DFT results

| Crystal | Symmetry | System | Method | Remark | Result |
|---|---|---|---|---|---|
| β-Si3N4 | P63/m | vacancy of N, charge -2, spin 1/2, on the N site with 3 Si at a mean 1.74 Å, about Cs symmetry, nucleus: N with 3 Si at 1.73 to 1.74 Å, 3.4 Å from the atom with the most spin, mean of 2 alike | r²SCAN on HSE06 geometries | - | ¹⁴N nuclear quadrupole coupling constant -2.26 MHz; integrated spin magnetization in the atom's Voronoi volume 0.018 electrons |
| a free-standing (001) film of 6 cation layers cut from polar orthorhombic (Pca21) HfO2 | - | polar axis c, 1×2 cell, with 2 × (OH⁻ added on the positive face and H⁺ added on the negative face), doped with 1 Ta for Hf and 1 N for O per 52 Å² cell, dopants in the outermost cation layer at the polarization's negative face | r²SCAN on r²SCAN+rVV10 geometries | the same calculation in r2SCAN+rVV10 missed its lab check; includes a lasting rearrangement of the host | segregation energy from the film's middle (negative if favorable) -1.236 eV per Ta |
| bare Ta(110) surface | - | C atom (in C2H5O; bonded to 3 H and C) of reacted EtOH (split into C2H5O (on Ta) and H (on Ta)), 0.81 nm⁻² coverage | r²SCAN ΔSCF on r²SCAN+rVV10 geometries | other products may be lower | E_B(C 1s) (E_F = 0, calibrated to one experimental line) 284.95 eV |
| α-quartz SiO2 | P3221 | Ir on Si's site, net spin 2 μB at charge -3 and 1 μB at charge -4 | HSE06 | the spin is unsure; an unsure charge correction; such values missed their lab check | full width at half maximum of the emission band at 0 K for hole capture at charge -4 0.58 eV |
| zinc-blende BP | F-43m | Sn on B's site | HSE06 + a hydrogenic model with r²SCAN's band mass | this method missed its lab check | (+1/0) defect level above the top of the valence band 1.91 eV; (+1/0) defect level below the bottom of the conduction band 0.06 eV |
| 4H-silicon carbide | - | Pt_Si, 4H polytype, hexagonal silicon site, q = -1, 3 unpaired spins, without phonon-carrier scattering, defect density 1e20 cm⁻³, orientation-averaged | HSE06 (partly with r²SCAN force constants) + T-matrix and Boltzmann transport | the same calculation in r2SCAN missed its lab check on dopants that give free carriers; the defect's scattering is probably a little low; leaves out scattering by the defect's spin or reorientation; from a small supercell, whose images affect the defect strongly | relative lowering of the 300 K lattice thermal conductivity 70 %; 300 K thermal resistivity rise due to defects 4.9 m K/kW |
| hydroxylated (-111) face of monoclinic-phase HfO2 bearing 2.3 terminal and 2.3 bridging OH groups per square nanometer | - | O atom (in ClHHfO; bonded to H and Hf, and to Hf of the surface) of the adsorbed product of the step (O)2HfCl2* + H2O → (O)2HfCl(OH)* + HCl (earlier: HfCl4 binds at O-H and loses Cl as HCl, then the grafted group loses Cl as HCl to another O-H), 0.76 nm⁻² coverage | r²SCAN ΔSCF on r²SCAN+rVV10 geometries | not checked against measurements; the product may have lower forms | O 1s BE shift from O with 2 bonded H neighbors in H2O vapor -2.48 eV; initial-state contribution to the O 1s core-level shift relative to O bonded to 2 H in gas-phase H2O 0.82 eV; screening contribution to the O 1s binding energy shift with respect to O bound to 2 H atoms in gaseous H2O -3.30 eV |
| short-circuited Al(111)/wurtzite Al0.67Sc0.33N(0001)/Al(111) capacitor | - | 8 cation planes thick, ordered alloy with zigzag chains of the rarer cation, fcc Al strained to fit the film, abrupt single-domain model, with 1/3 N removed for each outermost cation at its top interface | r²SCAN+rVV10 | not checked against measurements; an electrode reconstructed | shift in the average of the top and bottom electron barriers on switching the polarization from down to up -0.25 eV; up-polarity energy with respect to down polarity 0.28 J m⁻²; top-electrode voltage that equalises the energies of the two polarisation states (to first order) -0.13 V |
| pristine Cu(111) | - | pyrrole adsorbed, surface cell area 0.88 nm² | r²SCAN+rVV10 | - | adsorption energy for molecular (undissociated) adsorption, negative if favourable -0.90 eV |
| dissociative attachment process e + AlHI2 → I⁻ + AlHI in the gas phase | - | - | PBE0-D3(BJ)//ωB97X-D3(BJ) | not checked against measurements | 0 K thermochemical limit for the reaction 0.45 eV |
| pristine Ru(0001) | - | reaction RuCpEt(CO)2 → Ru(C5H5)Et(CO)* + CO* (RuCpEt(CO)2 = dicarbonyl(cyclopentadienyl)(ethyl)ruthenium) at a full inhibitor layer of (dimethylamino)trimethylsilane (bound by SiMe3(NMe2) → SiC5H14N* + ½ H2; 1.9 per nm²), surface cell area 1.57 nm² | optB88-vdW//r²SCAN+rVV10 | not checked against measurements; the inhibitors move aside, over an unknown barrier | ΔE_r for forming the adsorbed products from the non-interacting reactants -2.17 eV |
| IrSi | Pnma | antisite disorder, long-range order parameter 0.90, where 1 is ordered and 0 random, atoms at rest, averaged over directions | r²SCAN + Kubo-Greenwood on PBEsol geometries | not checked against measurements; part may come from the host's own distortion; a cell changed shape, which a film might not allow | residual electrical resistivity 244 μΩ·cm |
| formation of RhH2I(CO)3 from RhH(CO)3 and HI by gas-phase oxidative addition | - | - | ωB97X-D3(BJ) | the path may end in a higher isomer of the product | reaction entropy change ΔS at 298 K and a pressure of 1 bar -152.2 J/(mol K); ZPE contribution to the enthalpy of reaction 14.3 kJ/mol |
| AlN(0001), with NH2 on three in four of the top Al atoms and NH3 on the rest | - | surface N atom (bonded to 3 H and Al; donating 2 H bonds to N, donating an H bond to O; 0.1 Å below the adsorbate-free surface's top heavy atom) beside reacted acetic acid (split into C2H3O2 (with no bond to the surface) and H (on N)), coverage 1.00 per nm² | r²SCAN ΔSCF on r²SCAN+rVV10 geometries | its lab check passed, but had no case like this; the slab has an unscreened polarization field; other products may be lower | final-state (screening) contribution to the N 1s binding energy shift from the substrate line 1.16 eV |
| Co(0001) at a terrace loading of 7.1 Cl/nm² | - | etch step *CoCl + *Cl → CoCl2(g) (the Co is an adatom, and takes Cl from the terrace), 0.84 nm² supercell | r²SCAN+rVV10 | not checked against measurements; the product is barely a minimum | reaction energy with the adsorbed products as the final state 0.05 eV |
| V_O near the Al2O3/4H-SiC(0001) interface | - | C-face (000-1) 4H-SiC/a-Al2O3 interface 2, site 2.2 Å into the Al2O3, bonded to 3 Al | HSE06 | one site in one model; a metastable level; includes a wider rearrangement of the stack; not converged with the cell's size; a lower structure may be missing; this method missed its lab check | (+2/+1) charge transition level above the VBM of 4H-SiC 1.75 eV; ε(+2/+1) relative to the conduction band minimum of 4H-SiC, measured downward 1.39 eV; +2/+1 CTL referenced to the VBM of amorphous Al2O3 4.00 eV; separation between the amorphous Al2O3 conduction-band edge and the +2/+1 trap level, E_C − E_t 1.44 eV |